Calculated properties

We ran r2SCAN on As substituting for Si at the (114)[1-10] symmetric tilt grain boundary in C11b WSi2 (one solute atom per 0.82 nm²) (remark: not checked against measurements) and found that its Rice-Wang change in the work of separation per solute atom (negative if embrittling) (solute left where the cleavage finds it) is -0.29 eV, its change in the work of separation per area (solute left where the cleavage finds it) is -0.06 J/m² and its free-surface segregation energy from a substitutional site in bulk WSi2 (negative if bound) (solute left where the cleavage finds it) is -0.97 eV.

We ran RPBE//r2SCAN+rVV10 on the reaction Ru(cymene)(chd) → Ru(cymene)* + chd* (Ru(cymene)(chd) = (1,3-cyclohexadiene)(p-cymene)ruthenium) on clean Ru(0001) (1.01 nm² surface unit cell) (remark: r2SCAN+rVV10 missed its lab check on barriers; a higher saddle may lie on the way; crowded by its periodic images) and found that its transition-state energy (relative to the separated reactants) is 1.60 eV and its largest barrier from a minimum on the path itself is 0.38 eV.

We ran ωB97M(2)//PBE0-D3(BJ) on the gas-phase reaction Co(guan)3 → Co(guan)2 + guan (guan: N,N'-diisopropyl-2-dimethylamidoguanidinato) (remark: not checked against measurements; the functionals disagree widely; far from the other functionals; a ground state's spin is unsure) and found that its bond dissociation enthalpy at 298 K is 215.3 kJ/mol.

We ran CCSD(T)//ωB97X-D3(BJ) on the gas-phase dissociative ionization e⁻ + SnMe(NMe2) → SnMe + NMe2⁺ + 2 e⁻ (remark: not checked against measurements; a ground state's spin is unsure; the ion is taken intact, though it has a lower isomer) and found that its thermochemical threshold energy at 0 K is 11.76 eV.

When the gas-phase dissociative electron attachment e⁻ + ZnMe(Me-amd) → ZnMe + Me-amd⁻ (Me-amd: N,N'-dimethylacetamidinato) is calculated with PBE0-D3(BJ)//ωB97X-D3(BJ) (remark: not checked against measurements), the thermochemical threshold energy at 0 K is 1.95 eV.

We ran RPBE ΔSCF on r2SCAN+rVV10 geometries on a C atom (bonded to H and 2 N; C-N 1.32 to 1.34 Å) of intact adsorbed 1,2,4-triazole on pristine TiN (100) facet (adsorption density 0.86 nm⁻²) (remark: not checked against measurements; a charge-transfer final state, so the main line may lie higher) and found that its core-level C 1s binding-energy shift (relative to C bonded to H and 2 N in gaseous triazole, 1.32 and 1.34 Å from its heavy neighbours, after adding the adsorbate-free surface's work function) is -3.36 eV.

When the reaction MoO2Cl2 → MoO2Cl* + Cl* at a full inhibitor layer of trimethoxy(propyl)silane (bound by Si(nPr)(OMe)3 + H* → SiC5H13O2* + CH4O; 2.5 per nm²), less one molecule per cell, on a-HfO₂ with a surface OH coverage of 6.7 per nm² (1.19 nm² surface unit cell) is calculated with HSE06-D3(BJ)//r2SCAN+rVV10 (remark: not checked against measurements; one patch of a glass that a learned potential made), the reaction energy (from the separated reactants to the adsorbed products) is -1.64 eV.

We ran HSE06 on r2SCAN geometries on an O atom (bonded to 1 In and 2 Ga; 2.81 Å from the defect) at an O vacancy (charge +2; the missing O was bonded to 2 In and 1 Ga; nearest metals In at 2.1 Å, In at 2.4 Å, Ga at 2.6 Å, Ga at 3.6 Å and In at 3.7 Å) in amorphous InGaO_x (In/Ga = 1/1) (remark: such values missed their lab check; a learned potential made the glass; includes a lasting rearrangement of the glass) and found that its quadrupole coupling C_Q of ¹⁷O is 6.60 MHz.

When a Zn atom (bonded to 4 O; 2.72 Å from the defect) at an O vacancy holding one H (charge -1; as H on metal; the missing O was bonded to 1 In and 2 Zn; nearest metals Zn at 1.6 Å, Zn at 1.9 Å, In at 2.0 Å, Zn at 3.0 Å and Zn at 3.1 Å) in amorphous InGaZnO_x (In/Ga/Zn molar ratio 1/1/2) is calculated with r2SCAN (remark: such values missed their lab check; a learned potential made the glass; it may ionize in a larger cell; metals trap two of the electrons, and in HSE06 such forms are almost never as stable as charge +1), the quadrupole coupling C_Q of ⁶⁷Zn is -35.2 MHz and the field-gradient asymmetry η is 0.87.

When adsorbed cyclo[C(CHCH₂)CHCHCHCH] on the Si-terminated IrSi(011) surface (axes b < a < c) is calculated with RPBE//rev-vdW-DF2 (remark: the same calculation in rev-vdW-DF2 missed its lab check), the formation energy (against CH4(g) and H2(g)) is 9.04 eV.

We ran HSE06 on a pair made of a H interstitial and a F interstitial (Hᵢ–Fᵢ) in bixbyite In₂O₃ (charge +1, spin 1/2, about C1 symmetry, nucleus: F with 3 In at 2.14 to 2.40 Å and 1 O at 2.43 Å, part of the defect, 4.72 Å from the atom with the most spin) (remark: the defect's images may have set the spin's place; in a test radical the isotropic part was over 25% off the all-electron value) and found that its isotropic ¹⁹F hyperfine coupling a is 14.4 MHz and its axial ¹⁹F hyperfine coupling b (A∥ = a + 2b) is 47.2 MHz.

We ran HSE06 on an O vacancy in amorphous In-Ga-Zn oxide (In:Ga:Zn = 10:1:1) (177-atom sample no. 4) (remark: a learned potential made the glass; not checked against measurements; the RPA puts such levels lower in energy; the neutral vacancy may ionise in a larger cell) and found that its transition level below conduction band (+2/0, between each charge's most stable site) is -0.64 eV.

When the gas-phase dissociative electron attachment e⁻ + SeH(NHMe) → Se(NHMe)⁻ + H is calculated with PBE0-D3(BJ)//ωB97X-D3(BJ) (remark: not checked against measurements), the thermochemical threshold energy at 0 K is 1.39 eV.

We ran r2SCAN on an O atom (bonded to 2 In, 1 Ga and 1 Zn; 3.27 Å from the defect) at an O vacancy (charge 0; the missing O was bonded to 1 Ga and 3 Zn; nearest metals Zn at 1.7 Å, Zn at 1.8 Å, Ga at 1.8 Å, Zn at 2.6 Å and In at 3.4 Å) in InGaZnO₄ in the amorphous state (remark: not checked against measurements; a learned potential made the glass; with the core hole its sign may differ) and found that its initial-state O 1s binding-energy shift (relative to its element's mean in the defect-free film) is 0.58 eV and its initial-state O 1s binding-energy shift (relative to the same atom without the defect) is 0.07 eV.

We ran r2SCAN on a missing Lu atom (VLu) in Al₃Lu in Pm3̄m and found that its relaxation volume (108-site supercell) is -8.5 Å³.

We ran HSE06 on r2SCAN+rVV10 geometries on polar orthorhombic (Pca21) Hf0.5Zr0.5O2 with Ca on 6.25% of the cation sites and compensating vacancies on 3.12% of the O sites (stress-free, one quasi-random Hf15Zr15Ca2O62 cell) (remark: not checked against measurements) and found that its theoretical band gap (counting any defect levels) is 5.1 eV.